{"formula": "NaLaNi4Si2", "sg": "P-6m2", "case": "neutral Na_i, calculated in a cell of 32 atoms", "xc": "r2SCAN", "largest shift of a host atom [Å]": 0.439}
{"formula": "ordered PbSe0.5Te0.5", "sg": "R-3m", "case": "neutral O_i, calculated in a cell of 28 atoms", "xc": "PBEsol", "largest shift of a host atom [Å]": 0.665}
{"formula": "TiSnSe4", "sg": "P-3m1", "case": "neutral Ti_i, calculated in a cell of 24 atoms", "xc": "PBE+D3(BJ)", "largest shift of a host atom [Å]": 0.268}
{"formula": "rutile SnO2", "sg": "P42/mnm", "case": "neutral H interstitial, 24-atom cell", "xc": "PBE", "largest shift of a host atom [Å]": 0.351}